{"formula": "M-phase (P21/c) ZrO2 (101) film with 8 layers of metal ions and vacuum on both sides", "case": "no adsorbates", "xc": "one-shot HSE06 on r2SCAN+rVV10 orbitals and geometries", "remark": "not checked against measurements", "specific surface energy (mean of both faces) [J m-2]": 1.57, "ΔE vs. bulk monoclinic (P21/c) [meV per cation]": 509.8}
{"formula": "niobium arsenide", "sg": "I41md", "case": "freestanding 0.68 nm thick membrane with (112) surface orientation, made, asymmetric slab of 6 atomic layers, Nb-terminated top surface", "xc": "r2SCAN", "remark": "magnetic here, unlike the bulk, perhaps spuriously; functionals differ widely on its moments", "largest atomic moment, m_max [μB]": 0.94, "minimum atomic magnetic moment m_min (negative when opposite to the largest moment) [μB]": -0.06, "signed sum of atomic magnetic moments in the 12-atom cell [μB]": 3.14}
{"formula": "nonpolar layered hexagonal AlN in which the layers are held flat and lanthanum substitutes for 8.33% of the cations by filling neighboring basal layers in sequence", "case": "σ = 0, Al44La4N48 supercell", "xc": "PBEsol", "remark": "not checked against measurements", "relative energy (wurtzite phase = 0) [meV per formula unit]": 257.7}
{"formula": "amorphous InGaZnO4 with a low mass density of 5.24 g cm⁻³", "case": "O atom (bonded to 1 In, 1 Ga and 1 Zn at 1.85 to 2.08 Å), quenched sample no. 4, free of defects", "xc": "r2SCAN with semicore states", "remark": "such values missed their lab check; a learned potential made the glass", "nuclear quadrupole coupling constant C_Q of ¹⁷O [MHz]": 5.47}
{"formula": "w-GaN with Mg at 18.8% of the metal sites and charge-balancing vacancies at 6.25% of the N sites", "case": "σ = 0, monodomain, single SQS configuration, Ga39Mg9N45", "xc": "r2SCAN", "remark": "the same calculation in r2SCAN+rVV10 missed its lab check", "piezoelectric charge constant d33 [pm/V]": 4.1, "piezoelectric charge constant d31 [pm/V]": -2.0, "piezoelectric charge constant d15 [pm/V]": -4.0, "d33,f (clamped film, along c) [pm/V]": 3.01}
{"formula": "amorphous SiO2 with 4.1 OH per nm², carrying the product of O-H* + Ru(dmpd)2 → O-Ru(dmpd)* + Hdmpd", "case": "reaction Ru(dmpd)* + H2 → RuH* + Hdmpd, 1.45 nm² cell", "xc": "r2SCAN+rVV10", "remark": "one patch of a glass that a learned potential made; the precursor's own reaction is doubtful; the slab has a lower form", "bond distance of the new Ru-H bond in the final state [Å]": 1.56}
{"formula": "amorphous oxide with a metal composition of In:Ga:Zn = 2:2:1", "case": "In atom (bonded to 6 O at 2.12 to 2.35 Å), quenched sample no. 3, free of defects", "xc": "r2SCAN with semicore states", "remark": "such values missed their lab check, which had only other elements; a learned potential made the glass", "¹¹⁵In quadrupolar coupling constant C_Q [MHz]": -184}
{"formula": "Si(100)-(2×1), OH + H on every dimer, non-alternating (all OH on the same side of the dimer row)", "case": "reaction O-H* + Hf(NEtMe)4 → O-Hf(NEtMe)3* + HNEtMe (first ligand exchange), 1.18 nm² surface cell", "xc": "r2SCAN+rVV10", "product-state bond length of the newly formed Hf–O bond [Å]": 1.94}
{"formula": "beta-silicon nitride", "sg": "P63/m", "case": "substitutional zirconium impurity at the silicon site, net spin moment: 0 μB for charge 0, 1 μB for charge -1", "xc": "HSE06", "remark": "such values missed their lab check", "E(q = 0, Req of q = -1) − E(q = 0, Req of q = 0) [eV]": 0.89, "dimensionless Huang–Rhys coupling constant S for the defect relaxing in charge state 0 from its charge -1 geometry": 18, "effective vibrational quantum ħΩ at charge 0 along the generalized coordinate Q between charge states 0 and -1 [meV]": 42, "E(q = -1, Req of q = 0) − E(q = -1, Req of q = -1) [eV]": 0.78, "dimensionless Huang–Rhys coupling constant S for the defect relaxing in charge state -1 from its charge 0 geometry": 16, "effective vibrational quantum ħΩ at charge -1 along the generalized coordinate Q between charge states 0 and -1 [meV]": 40}
{"formula": "N-containing Σ = 17 (530)[001] symmetrical tilt boundary in BCC Mo", "case": "areal solute density 1.15 atoms/nm²", "xc": "PBEsol", "remark": "the same calculation in r2SCAN missed its lab check", "lowest segregation energy E_seg,min with respect to the most stable solute site in bulk Mo (negative if bound) [eV]": -1.89}
{"formula": "gas-phase dissociative electron attachment e⁻ + TeH(OSiMe3) → Te(OSiMe3)⁻ + H", "xc": "PBE0-D3(BJ)//ωB97X-D3(BJ)", "remark": "not checked against measurements", "0 K thermochemical threshold energy [eV]": 0.58}
{"formula": "H/Si(001)-(2×1)", "case": "reaction Ge2H6(g) + H* → GeH3* + GeH4(g) (exchange with a surface group; the molecule's Ge atom gives one of its own H atoms to the leaving group, and takes the surface's) at a surface Ge atom next to Si, 2.36 nm² surface cell", "xc": "transition-state theory on ωB97M-V//r2SCAN+rVV10 with a CCSD(T) cluster correction", "remark": "not checked against measurements", "log10(k/s⁻¹) from the adsorbed state at 800 °C": 5.5, "log10(k/s⁻¹) from the adsorbed state at 1000 °C": 6.8}
{"formula": "the gas-phase dissociative ionization e⁻ + FeF2 → FeF + F⁺ + 2 e⁻", "xc": "PBE0-D3(BJ)//ωB97X-D3(BJ)", "remark": "not checked against measurements; a ground state's spin is unsure", "0 K thermochemical threshold energy [eV]": 23.01}
{"formula": "N at the coincidence interface of Cu(111) with N-terminated WC-type TaN(0001)", "case": "one solute per 0.66 nm² of interface, lattice-matched at 4:3 surface cells with a 30° twist, mismatch strain of -0.6% and -0.6% taken up by TaN", "xc": "r2SCAN", "remark": "not checked against measurements; an idealized interface, with no sites tried inside the TaN; the fracture surfaces are metastable", "interstitial-solute segregation energy to the TaN fracture surface from bulk copper (negative for favorable segregation) [eV]": -0.96}
{"formula": "gaseous Ru(dmpd)", "case": "name: (2,4-dimethylpentadienyl)ruthenium", "xc": "ωB97X-D3(BJ)", "zero-point energy [eV]": 4.366}
{"formula": "bare RuAl(110)", "case": "F atom (bonded to Al and Ru of the surface) of reacted SiF4 (split into F3Si (on Ru) and F (on Al and Ru)), coverage 1.00 per nm²", "xc": "r2SCAN ΔSCF on r2SCAN+rVV10 geometries", "remark": "its lab check passed, but had no case like this; other products may be lower", "Fermi-referenced F 1s XPS binding energy calibrated to a single measured peak [eV]": 684.25}